First-principles data

- HI adsorbed on Al-terminated D023-ZrAl3(110): r2SCAN+rVV10//rev-vdW-DF2 (remark: the same calculation in rev-vdW-DF2 missed its lab check; some starts fell apart, so it may be short-lived) adsorption energy (negative if bound) -0.36 eV
- reaction Al(CH3CH(CH2)CH3)3* → Al(CH3CH(CH2)CH3)2* + CH3CH(CH2)CH3* on Al-terminated θ-CuAl2(001) precovered with 1.1 iPr-amd per nm², 1.83 nm² cell, iPr-amd: N,N'-diisopropylacetamidinate: harmonic transition-state theory on r2SCAN+rVV10//rev-vdW-DF2 (remark: the same calculation in rev-vdW-DF2 missed its lab check on clean surfaces' barriers; the layer rearranges into a higher form than its reference, and a lower one may exist; the barrier may be far too high, as the top wasn't joined to the reactant; any barrier to entering the layer is left out; no saddle, as the path falls straight to the products; may be too fast, as any rise to the separated fragments isn't counted) log10 of the reaction probability per collision from the gas (300 °C, if the layer doesn't block it) -4.8
- In-on-Hf substitutional defect near the amorphous HfO2/amorphous In3GaZn2O8 heterointerface, 0.7 Å into the amorphous HfO2 from interface 2, at a site bonded to 8 O: DFT (r2SCAN) (remark: one site in one model; includes a wider rearrangement of the stack; involves a charge at which the stack's own anions bond to each other; the same calculation in HSE06 missed its lab check) effective correlation energy U (charge 0) 0.26 eV
- pristine surface of amorphous Al2O3, Cl atom (bonded to Ti; Cl-Ti 2.24 Å) of intact adsorbed TiCl4, coverage 0.90 per nm²: HSE06 ΔSCF on r2SCAN+rVV10 geometries (remark: its lab check passed, but had no case like this; one small patch, and a learned potential made the glass; at best metastable, as a reacted form is lower) core-level Cl 2p3/2 binding energy (from the vacuum level of the adsorbate-free surface, calibrated to one measured line) 204.79 eV
- beta-gallium(III) oxide, complex formed by a vacancy on the O sublattice and a substitutional Li impurity at the Ga site (V_{O}–Li_{Ga}), on the Ga site with 4 O neighbours at a mean 1.84 Å and the O site with 3 Ga neighbours at a mean 1.91 Å, net spin 2 μB at charge +2 and 1 μB at charge +1: DFT (r2SCAN) (remark: one charge would lose its carrier to a band) mass-weighted displacement ΔQ between the charge states (+2/+1) 2.27 amu^½ Å, largest displacement of an atom between the charge states (+2/+1) 0.21 Å
- MoCl5/CH3-covered tetragonal MoSi2(112) (Si-terminated, 6.5 CH3/nm²), 1.24 nm² cell: RPBE//rev-vdW-DF2 (remark: the layer has a lower arrangement that the search missed; may include a further rebuilding of the surface; a rough estimate, and no saddle; the path's top lies elsewhere) energy to press the molecule through the layer, relative to the gas 2.62 eV
- tetragonal Ru2Al3 (I4/mmm), He bound to the Ru vacancy, He next to 9 Al and 5 Ru: DFT (r2SCAN) Bader charge of He -0.13 e, Bader volume of He 5.6 Å³
- Mo/o-ZrO2/Mo stack in short circuit ((001)-oriented Pca2_1 film, (110)-oriented metal), 8 cation planes thick, bcc Mo strained to fit the film, abrupt single-domain model, polarization counted from cubic fluorite, polarized from bottom to top, with one O moved from the film's outermost layer into the electrode at the bottom interface, one per 80 Å², neutral cell: PBEsol with a finer k-mesh on r2SCAN+rVV10 geometries (remark: the same calculation in r2SCAN+rVV10 missed its lab check) energy to move that O into the electrode 2.76 eV